Computed values

Formula	Space group	System	Theory	Electron work function [eV]
Ga1 Sb2 Te1(110) surface	P4/mmm, tetragonal	-	r²SCAN+rVV10	4.5
titanium iridium boride Ti₂Ir₆B	Fm3̄m, cubic	(331) surface plane	r²SCAN	4.7
thulium cadmium nitride Tm₃CdN	Pm3̄m, cubic	(211) surface plane	r²SCAN	3.2
MoSi2-type Ti2Zn	I4/mmm	(101) surface	r²SCAN	3.4